Computed values

With PBE0, we obtain for Ca on Al's site next to S on N's site in wurtzite AlN (P63mc) an ε(2+/+) − E_v of 0.55 eV and an ε(+/0) − E_v of 1.13 eV. With r²SCAN+rVV10 with HSE06 band edges, we obtain for Ti_V in α-V2O5 (No. 59) an ε(2+/+) − E_v of 1.28 eV, an E_c − ε(2+/+) of 1.99 eV, an ε(+/−) − E_v of 1.52 eV and an E_c − ε(+/−) of 1.74 eV. Calculations on the C_Si–V_Si complex in beta-Si3N4 (No. 176) with PBE0 (remark: C_Si–v_Si(+2) can rearrange into a lower defect; the host may rearrange around C_Si–v_Si(+2); C_Si–v_Si(+1) can rearrange into a lower defect; the host may rearrange around C_Si–v_Si(+1); C_Si–v_Si can rearrange into a lower defect) yield an ε(2+/+) − E_v of 0.50 eV. Calculations on V_Mg in ordered Mg0.125Zn0.875Se (No. 216) with HSE06 (remark: further charges may be stable) yield an ε(−/2−) − E_v of 0.85 eV and an E_c − ε(−/2−) of 1.64 eV.